Computed values

## sublimation Cu2(C10H21N2O)2(s) → Cu2(C10H21N2O)2(g) (C10H21N2O has SMILES CC(C)N=C([N-]C(C)C)OC(C)C), molecular solid with P21/c symmetry, 4-formula-unit primitive cell, idealized ordered version of a disordered crystal
r²SCAN+rVV10//rev-vdW-DF2 results
remark: the same calculation in rev-vdW-DF2 missed its lab check on differences between like compounds
sublimation energy at 0 K without ZPE: 154.9 kJ/mol
enthalpy of sublimation at 298 K, estimated as the static sublimation energy minus 2RT: 150.0 kJ/mol

## silicon (Si), substitutional Cd dopant, charge 0, spin 1, about C3v symmetry, nucleus: Si with 4 Si at 2.36 Å, 5.84 Å from the atom with the most spin, mean of 6 alike
HSE06 results
remark: the ground state is unsure; the isotropic part lacks core polarization
²⁹Si HFC A_xx (principal value of smallest magnitude): -1.82 MHz
²⁹Si hyperfine parameter A_2 (principal values ordered by magnitude): -1.97 MHz
²⁹Si A-tensor eigenvalue of greatest magnitude: -5.27 MHz

## atomic Al adsorbed on Al-terminated RuAl(100) precovered with 20.5 O per nm², 1.07 nm² cell
rev-vdW-DF2 results
remark: the surface itself rearranges; an adsorbed state may be short-lived; the layer has a lower arrangement that the search missed; may include a further rebuilding of the surface
q_ads (Bader): 2.46 e
work function shift upon adsorption: -1.26 eV
highest adsorbate normal-mode frequency (harmonic approximation): 513 cm-1

## copper (Cu) (Fm3̄m), interstitial S atom, ground-state configuration, S adjacent to 6 Cu, S₂ gas as the S reservoir
RPBE on rescaled r²SCAN geometries results
remark: not checked against measurements
solution energy without ZPE correction: 2.02 eV
solution energy including r2SCAN zero-point energy: 2.06 eV

## amorphous InGaZnO4, metal atom (of those within 4 Å) whose 1s level changes most at interstitial H (charge +1)
HSE06 on r²SCAN geometries results
remark: such values missed their lab check; a learned potential made the glass; some sites include a lasting rearrangement of the glass
gallium-71 quadrupolar coupling magnitude C_Q averaged across 25 sites where the atom is gallium: 18.1 MHz
minimum absolute ⁷¹Ga quadrupolar coupling constant C_Q among 25 sites where that atom is Ga: 9.4 MHz
absolute ⁷¹Ga C_Q (highest of 25 sites where that metal is Ga): 31.1 MHz
1σ spread of the ⁷¹Ga NQCC (C_Q, absolute value) across 25 Ga-occupied sites: 5.4 MHz
size of the quadrupole coupling C_Q of ⁷¹Ga (mean over the 17 sites where it's bonded to 4 O): 18.2 MHz
size of the quadrupole coupling C_Q of ⁷¹Ga (mean over the 8 sites where it's bonded to 5 O): 17.7 MHz

## alumina (Al₂O₃), Al knock-on, corundum-type, single 27.1 eV recoil event in a cell of 190 atoms at 0 K, primary knock-on atom bonded to 6 O, launched ~3° off [0001] and 46° off the vector to a bonded neighbour, aimed to miss the Al atom 2.6 Å ahead by 0.1 Å
r²SCAN molecular dynamics results
potential energy increase ΔU with respect to the ideal lattice after 36.84 fs: 15.96 eV
potential energy increase ΔU with respect to the ideal lattice after 55.76 fs: 12.72 eV
potential energy increase ΔU with respect to the ideal lattice after 81.05 fs: 15.11 eV
potential energy increase ΔU with respect to the ideal lattice after 120.96 fs: 13.05 eV
potential energy increase ΔU with respect to the ideal lattice after 180.96 fs: 11.61 eV
potential energy increase ΔU with respect to the ideal lattice after 270.96 fs: 8.39 eV

## gas-phase reaction Ni(CO)3(thf) → Ni(CO)2(thf) + CO, thf: tetrahydrofuran
a collision-limit estimate on ωB97M(2)//PBE0-D3(BJ) results
remark: not checked against measurements
upper-bound log10 k(p→∞) at 200 °C, with k in s⁻¹: 3.4
upper-bound log10 k(p→∞) at 300 °C, with k in s⁻¹: 5.9
upper-bound log10 k(p→∞) at 400 °C, with k in s⁻¹: 7.7

## Ru(acac)3–CH₃CH₂I–H₂ thermal ALD process for Ru on Ru(0001), doses: 10 Pa for 2 s then 100 Pa for 10 s then 100 Pa for 10 s, with 5 s purges, acac: acetylacetonate
a mean-field microkinetic model on optB88-vdW//rev-vdW-DF2 (worse than guessing on published processes) results
remark: this model missed its lab check; the model has no sink for the precursor's carbon, so any that stays limits growth; self-limited growth, with solid C favoured
net GPC (Ru, 200 °C): 0.23 atoms/nm²
net GPC (Ru, 300 °C): 0.50 atoms/nm²
net GPC (Ru, 400 °C): 0.46 atoms/nm²